Task: estimate the MS2 result for the (110) surface of rock-salt SrS [Fm-3m] (4.2 Å film).
Answer: ionization energy 4.75 eV

Task: estimate the rVV10 result for a 2D sheet of SrTl2O2 [R-3m] (3 layers thick).
Answer: ionization energy 5.02 eV

Task: estimate the optB88-vdW result for LiAgC2 (11-20) [P-6m2] (5.6 Å thick).
Answer: ionization energy 6.10 eV

Task: estimate the PBEsol result for β-ZnMoO4 (001) (4.9 Å thick).
Answer: ionization energy 7.84 eV

Q: What does HSE06 give for Ga3Al2P4Sb (11-20) [R3m] (7.9 Å thick)?
A: The ionization energy is 5.51 eV.

Task: estimate the PBEsol result for ordered MgS0.2Se0.8 (010) [Immm] (5.4 Å thick).
Answer: ionization energy 5.49 eV

Q: What does HISS give for ordered Mg0.6Hg0.4Se (100) [I-4m2] (8.5 Å thick)?
A: The ionization energy is 6.36 eV.

Q: What does SCAN+rVV10 give for Cs5AuBr4 (110) [I4/mmm] (14.4 Å thick)?
A: The ionization energy is 5.17 eV.

Q: What does rev-vdW-DF2 give for a 2D sheet of MgNi3F8 [R-3m] (2 layers thick)?
A: The ionization energy is 7.42 eV.

Q: What does HSE06 give for Cs2TlSb (100) [Imm2] (11.5 Å thick)?
A: The ionization energy is 2.23 eV.

Task: estimate the r2SCAN+D3(BJ) result for the (010) surface of AgGaS2 [Pmn21] (15.8 Å film).
Answer: ionization energy 5.25 eV

Task: estimate the HLE17 result for the (001) surface of BeP2 [P21/c] (10.3 Å film).
Answer: ionization energy 6.31 eV

Task: estimate the HSE06 result for LiFeAl2O6 (010) [C2/m] (16.8 Å thick) (remark: not the ground state).
Answer: ionization energy 7.39 eV

Q: What does r2SCAN+D3(BJ) give for a 2D sheet of HfP2O6F2 [P-3m1] (1-layer)?
A: The ionization energy is 8.31 eV.

Task: estimate the HSE06 result for α-cristobalite SiO2 (001) [P4_12_12] (10.6 Å thick).
Answer: ionization energy 9.26 eV
When SiO2 (amorphous) is measured, the ionisation energy is 9.4 eV.

Task: estimate the r2SCAN+D3(BJ) result for a 2D sheet of ZrSnS4 [C2/m] (2 layers thick).
Answer: ionization energy 6.96 eV

Q: What does PBEsol give for GaAl4P2As3 (100) [Imm2] (4.0 Å thick)?
A: The ionization energy is 5.64 eV.

Task: estimate the r2SCAN+D3(BJ) result for SrBeAsH (11-20) [P3m1] (5.9 Å thick).
Answer: ionization energy 4.16 eV

Task: estimate the PBEsol result for the (110) surface of Sr2Zr3O8 [C2/m] (5.6 Å film).
Answer: ionization energy 5.54 eV

Q: What does rVV10 give for a 2D sheet of Sn2NiF6 [P-3] (1-layer)?
A: The ionization energy is 6.67 eV.

Q: What does BEEF-vdW give for a 2D sheet of ZrBrCl [R3m] (3 layers thick) (remark: doubtful)?
A: The ionization energy is 4.48 eV.

Task: estimate the HSE06@PBE result for Ga6PAs5 (010) [Cm] (11.9 Å thick).
Answer: ionization energy 5.30 eV

Q: What does HSE06 give for RbKNaSb (10-10) [P-3m1] (4.9 Å thick)?
A: The ionization energy is 1.88 eV.

Task: estimate the r2SCAN result for a neutral Se-on-Sn antisite (next to 2 S and 2 Se) in a sheet of Sn3Se3S (28-atom cell) (remark: doubtful).
Answer: ionization energy 5.18 eV

Task: estimate the LDA+U result for MnZnF4 (010) [P2_1/c] (9.6 Å thick) (remark: not the ground state).
Answer: ionization energy 7.42 eV

Q: What does LAK give for the (100) surface of Pb2HgS3 [C2/m] (12.0 Å film)?
A: The ionization energy is 4.73 eV.

Q: What does AM05 give for Cs2AgFeCl6 (110) [Fm-3m] (14.3 Å thick) (remark: not the ground state)?
A: The ionization energy is 5.51 eV.

Q: What does HISS give for Ca3Ga2Ge4 (010) [C2/m] (4.1 Å thick)?
A: The ionization energy is 3.96 eV.

Q: What does HISS give for KScTi2O6 (001) [C2/c] (8.8 Å thick)?
A: The ionization energy is 7.44 eV.

Task: estimate the r2SCAN+D3(BJ)-ATM result for SrCuInSe3 (010) [P2_1/m] (8.1 Å thick).
Answer: ionization energy 5.17 eV

Task: estimate the r2SCAN+D3(BJ)-ATM result for the (11-20) surface of CdHg3Te4 [R3m] (4.6 Å film).
Answer: ionization energy 5.30 eV

Q: What does r2SCAN+D3(BJ)-ATM+SOC give for a 2D sheet of NbS2F2 [P-1] (1-layer)?
A: The ionization energy is 5.72 eV.